crystal  symmetry  case  theory  remark  result
V₄AlC₂  Cmcm  -  r2SCAN  -  average DOS within approximately ±0.4 eV of the Fermi level 0.594 states/eV per atom
AuCu7Sn8  P-3m1  -  TM  -  average DOS within approximately ±0.4 eV of the Fermi level 0.333 states/eV per atom
Ba5Ga  P4/mmm  -  r2SCAN  -  average DOS within approximately ±0.4 eV of the Fermi level 1.352 states/eV per atom
CV₂  P3̄m1  tin-for-vanadium substitution, 8.33% Sn  PBEsol  doubtful: the average over energy may be far from the value at the Fermi level itself, and can even change the other way  average DOS within approximately ±0.4 eV of the Fermi level 0.618 states/eV per atom
V3Cu  Pm-3n  Cr substituting for V, 1 in 24  r2SCAN  doubtful  average DOS within approximately ±0.4 eV of the Fermi level 1.029 states/eV per atom; spin polarization near E_F -2.78 %; net magnetic moment of the simulation cell (spin only) 0.351 μ_B; maximum local spin moment 2.305 μ_B
Mn2PAs  Pmn21  neutral P-on-Mn antisite (site 2 of 2), 32-atom cell  r2SCAN  -  average DOS within approximately ±0.4 eV of the Fermi level 0.548 states/eV per atom; spin polarization near E_F -20.91 %; net magnetic moment of the simulation cell (spin only) 24.38 μ_B; maximum local spin moment 2.378 μ_B
InBi  I4/m  -  GAM  -  average DOS within approximately ±0.4 eV of the Fermi level 0.539 states/eV per atom
WAs  Pnma  -  vdW-DF2  -  average DOS within approximately ±0.4 eV of the Fermi level 0.534 states/eV per atom
TiPtTe₄  P3̄m1  antimony-for-platinum substitution, 1 in 4  r2SCAN  -  average DOS within approximately ±0.4 eV of the Fermi level 0.463 states/eV per atom
Hf3Rh2NiInAl2  Cm  neutral Rh vacancy, 27-atom cell  HSE06  -  average DOS within approximately ±0.4 eV of the Fermi level 0.376 states/eV per atom
Ta₄Mo₃  I4/mmm  -  N12  -  average DOS within approximately ±0.4 eV of the Fermi level 0.925 states/eV per atom
La₈P₃NS₃  R3̄m  tellurium-for-phosphorus substitution, 1 in 6  r2SCAN  -  average DOS within approximately ±0.4 eV of the Fermi level 0.609 states/eV per atom
Y6Se2S3  C2/m  -  HSE06  -  average DOS within approximately ±0.4 eV of the Fermi level 0.487 states/eV per atom
NbW₃S₇Se  P3m1  -  LDA  -  average DOS within approximately ±0.4 eV of the Fermi level 0.209 states/eV per atom
TaNb2WSe8  Pmm2  neutral Ta interstitial, 24-atom cell  r2SCAN+D3(BJ)  -  average DOS within approximately ±0.4 eV of the Fermi level 0.284 states/eV per atom
Nb₈RuAl₃C₄  Imm2  tantalum-for-niobium substitution (site 3 of 4), 12.5% Ta  rSCAN  -  average DOS within approximately ±0.4 eV of the Fermi level 0.393 states/eV per atom